{"compound": "Ba₂Ag₂Zn₄GaPb", "space_group": "#5", "system": "-1.6% uniaxial strain along [010]", "method": "r2SCAN", "first-shell Ga bond distance (max.) [angstrom]": 2.627, "mean transverse normal strain [%]": 0.575}
{"compound": "LaPtPd₂Ga₂", "space_group": "#65", "system": "-2.4% biaxial strain in the (010) plane", "method": "r2SCAN", "first-shell Ga bond distance (max.) [angstrom]": 2.569, "ε_⊥ (normal to the (010) plane) [%]": 2.094}
{"compound": "Sr2CaGa2P4", "space_group": "P1", "method": "r2SCAN", "first-shell Ga bond distance (max.) [angstrom]": 2.458}
{"compound": "Sr₂GaP₂O₈F₂", "space_group": "#14", "system": "+0.75% biaxial strain in the (001) plane", "method": "r2SCAN", "first-shell Ga bond distance (max.) [angstrom]": 1.976, "ε_⊥ (normal to the (001) plane) [%]": -0.623}
{"compound": "Ga3Al2P4Sb", "space_group": "Imm2", "system": "+3% biaxial strain in the (001) plane", "method": "HSE06", "first-shell Ga bond distance (max.) [angstrom]": 2.599, "ε_⊥ (normal to the (001) plane) [%]": -2.773}
{"compound": "Ga₂SeS", "space_group": "#10", "system": "-0.5% uniaxial strain along [010]", "method": "PBEsol", "first-shell Ga bond distance (max.) [angstrom]": 2.523, "mean transverse normal strain [%]": 0.202}
{"compound": "In₅GaP₄Sb₂", "space_group": "#8", "system": "+0.8% biaxial strain in the (001) plane", "method": "r2SCAN", "first-shell Ga bond distance (max.) [angstrom]": 2.644, "ε_⊥ (normal to the (001) plane) [%]": -0.660}
{"compound": "InGaTe2", "space_group": "I222", "system": "at 2 GPa", "method": "r2SCAN", "first-shell Ga bond distance (max.) [angstrom]": 3.547, "relative volume variation [%]": -6.942}
{"compound": "SnGa₄S₇", "space_group": "#7", "system": "+2% biaxial strain in the (001) plane", "method": "r2SCAN", "first-shell Ga bond distance (max.) [angstrom]": 2.359, "ε_⊥ (normal to the (001) plane) [%]": -0.693}
{"compound": "Sr₄GaSi₃", "space_group": "#25", "system": "+1% uniaxial strain along [001]", "method": "r2SCAN", "first-shell Ga bond distance (max.) [angstrom]": 2.550, "mean transverse normal strain [%]": -0.183}
{"compound": "YGaI₂Cl₂", "space_group": "#2", "system": "+1% biaxial strain in the (001) plane", "method": "r2SCAN+rVV10", "first-shell Ga bond distance (max.) [angstrom]": 3.288, "ε_⊥ (normal to the (001) plane) [%]": -0.851}
{"compound": "GaSc2N3", "space_group": "Cmcm", "system": "-1.5% biaxial strain in the (100) plane", "method": "r2SCAN", "first-shell Ga bond distance (max.) [angstrom]": 2.220, "ε_⊥ (normal to the (100) plane) [%]": 1.694}
{"compound": "Zr3Ga3Al2", "space_group": "Pmmm", "system": "-0.75% biaxial strain in the (100) plane", "method": "r2SCAN", "first-shell Ga bond distance (max.) [angstrom]": 3.142, "ε_⊥ (normal to the (100) plane) [%]": 0.575}
{"compound": "Cu₂Ga₄S₆IBr", "space_group": "#1", "system": "at 6 GPa", "method": "HSE06", "first-shell Ga bond distance (max.) [angstrom]": 2.489, "relative volume variation [%]": -9.993}
{"compound": "Ga₄AlAsP₄", "space_group": "#44", "method": "HSE06", "first-shell Ga bond distance (max.) [angstrom]": 2.428}
{"compound": "K₄Li₂AlGaP₄", "space_group": "#23", "system": "-0.75% biaxial strain in the (001) plane", "method": "HSE06", "first-shell Ga bond distance (max.) [angstrom]": 2.435, "ε_⊥ (normal to the (001) plane) [%]": 0.632}